Calculated properties

At the G0W0@r2SCAN, with the vacuum from r2SCAN level, the (10-10) surface of wurtzite AlN (P63mc) shows an ionization energy (G0W0) of 7.48 eV and a depth of the G0W0 quasiparticle conduction band edge below the vacuum level of 1.11 eV. When AlN (P63mc) is measured, the ionisation energy is 9.5 eV (air-exposed epitaxial film, unchanged after sputter and anneal, synchrotron ARUPS). When AlN (wurtzite, P63mc) is measured, the electron affinity is 1.9 eV (298 K).